Computed values

At the PBEsol level, calcium-doped tetragonal HfO2 (space group P42/nmc) with Ca on 3.12% of its cation sites and compensating vacancies on 1.56% of its O sites (in-plane lattice fixed to the polar phase's (111) plane at +3% biaxial strain, most stable orientation of this phase, one Hf31CaO63 special quasirandom structure) (remark: not checked against measurements; the tetragonal cell is distorted, and is tetragonal only on average) shows a calculated VBM–CBM gap (counting any defect levels) of 3.93 eV. According to rev-vdW-DF2, an adlayer of CHC on Al-terminated Al3Ti(110) (1.4 nm² cell) (remark: the surface itself rearranges) has a work function Φ at 4.3 nm⁻² of 4.00 eV, a work function Φ at 5.0 nm⁻² of 3.89 eV, a work function Φ at 5.7 nm⁻² of 3.96 eV, a work function Φ at 7.1 nm⁻² of 3.70 eV and a mean net charge per adsorbate from Bader analysis, coverage 7.1 per nm² of -2.70 e. According to detailed balance with unit sticking on r²SCAN+rVV10//rev-vdW-DF2, adsorbed PtI2 on the Si-terminated (011) facet of PtSi (axes chosen so that b < a < c) (remark: the same calculation in rev-vdW-DF2 missed its lab check on binding energies) has a common logarithm of the desorption rate coefficient k_des in s⁻¹ at 200 °C of -35.5, a common logarithm of the desorption rate coefficient k_des in s⁻¹ at 300 °C of -26.4 and a common logarithm of the desorption rate coefficient k_des in s⁻¹ at 400 °C of -20.0. At the HSE06 on r²SCAN geometries level, an O atom (bonded to 2 In and 1 Zn; 3.23 Å from the defect) at an O vacancy holding one H (charge +1; as H on metal; the missing O was bonded to 3 In and 1 Ga; nearest metals Ga at 1.9 Å, In at 2.5 Å, In at 2.5 Å, In at 2.6 Å and Ga at 3.3 Å) in amorphous InGaZnO4 of low density (5.53 g/cm³) (remark: such values missed their lab check; a learned potential made the glass) shows a ¹⁷O C_Q of 5.08 MHz.